First-principles data

Crystal, System, Theory, Remark, Result
gas-phase dissociation BH3(NMe3) → BH3 + NMe3, -, r²SCAN-D4//ωB97X-D3(BJ), not checked against measurements, BDE(0 K) 1.57 eV
gas-phase reaction GeMe3(vinyl) → GeMe3 + vinyl, -, a collision-limit estimate on ωB97M-V//PBE0-D3(BJ), not checked against measurements, log10 of an upper bound on the high-pressure rate constant in s⁻¹ at 200 °C -21.5; log10 of an upper bound on the high-pressure rate constant in s⁻¹ at 300 °C -14.4; log10 of an upper bound on the high-pressure rate constant in s⁻¹ at 400 °C -9.5
"amorphous SiO2 of ordinary density, built by bond switching", "one CO2 molecule, at one cell's bottleneck, in a ring of 8 Si and 8 O atoms, centred 2.42 Å from the nearest atom of the undisturbed glass, closest contact O to O 2.63 Å, at the transition state", r²SCAN+rVV10, the glass is a bond-switching model, molecular Bader charge -0.02 e; max. bond length (molecule) 1.168 Å; maximum atomic displacement of the glass 0.28 Å; strain energy of the glass network 0.14 eV
amorphous In-Ga-Zn oxide (In:Ga:Zn = 3:1:2), "In atom (neighbours O at 2.04, 2.09, 2.11, 2.17 and 2.23 Å; nearest metal Zn at 2.98 Å), defect-free, quenched sample 7", LAK ΔSCF on r²SCAN geometries, not checked against measurements; a learned potential made the glass, In 3d core-level shift (CLS) from the mean In binding energy in the pristine film 0.03 eV
amorphous HfO2 between TiN(001) electrodes with 5.2 more O per nm², Hf atom (bonded to 6 O at 1.96 to 2.54 Å; 2.6 Å from the defect's centre; 5.5 Å into the amorphous HfO2 from the electrode's outer plane) at an O vacancy (4.2 Å into the amorphous HfO2 from the electrode's outer plane) in a stack, DFT (r2SCAN), "one small model of the interface; the stack has a lower, rebuilt form; includes a wider rearrangement of the stack; atoms move off their sites; the defect has rebonded away from its first site", ground-state Bader charge of Hf 2.71 e; core-hole-induced increase in on-site electron occupation for bands within about 1 eV of E_F 0.31
reaction Mo(EtCp)* + O* → Mo* + cyclo[C(CH2CH3)(O)CHCHCHCH]* on Mo(110), -, rev-vdW-DF2, "this method missed its lab check; a lower path, on which other bonds change too, may exist", activation energy relative to the separately adsorbed reactants 2.69 eV
substitutional N on the Si site 4.5 Å below the Mo/Si-terminated (110) surface of tetragonal MoSi2, N relaxes off the site, BEEF-vdW on rescaled rev-vdW-DF2 geometries, the same calculation in rev-vdW-DF2 missed its lab check on pure metals, ΔE for host + NH3(g) → host with N in place of one Si + 3/2 H2(g) + Si(s) 4.14 eV
elementary step AlH(CH3)2I* + TiI3* → Ti(CH3)I3* + AlH(CH3)I* on Al-terminated Al3Ti(110), -, harmonic transition-state theory on RPBE//rev-vdW-DF2, -, "log10 k_b (s⁻¹ per site, unit coverages) at 300 °C 3.9"